Calculated properties

Crystal; Symmetry; Case; Theory; Remark; Result
AsCa2NaNi2O12V2; P21/c; -; r2SCAN+U; the magnetic order is undecided; net magnetization 0.00 μ_B/atom
O6P2Sn; R-3; temperature: 300, grain: 20; Boltzmann equation in r2SCAN; -; "lattice thermal conductivity (κxx + κyy + κzz)/3 at 300 K (r2SCAN, BTE) 14.73 W m⁻¹ K⁻¹; smallest eigenvalue of the κL tensor at 300 K (r2SCAN-BTE) 14.65 W m⁻¹ K⁻¹; κph anisotropy ratio (max/min, 300 K, r2SCAN-BTE) 1.02; average relative linewidth ⟨Γ/ω⟩ at 300 K from the r2SCAN phonon Boltzmann equation 1.28 %; off-diagonal fraction κOD/κL at 300 K (BTE, r2SCAN) 1.31 %; average lattice thermal conductivity at 300 K for a grain size of 20 nm (r2SCAN) 4.5 W m⁻¹ K⁻¹"
Al5C3N; P63/mmc; -; r2SCAN+rVV10; -; "elastic shear modulus 125 GPa; elastic modulus 304 GPa"
In3SnO6; R-3; -; phonons alone in r2SCAN, at 300 K; -; electron MFP at 300 K from r²SCAN 20.5 nm
O5Pa2; R-3m; -; HSE06; -; calculated band-gap energy 4.66 eV
BiGa; P4/nmm; -; r2SCAN+rVV10, for the best-conducting or the mean polarisation; -; lowest plasmon energy ħω_p (highest-conductivity or averaged polarization) 13.70 eV
MgZnGeO4; Imma; carriers: electrons; a thermal average over PBEsol's bands (fitted to HSE06's); -; conduction-band conductivity mass m*σ based on HSE06 band energies 0.310 mₑ
AlInO3; Pna21; -; r2SCAN; -; calculated band-gap energy 3.09 eV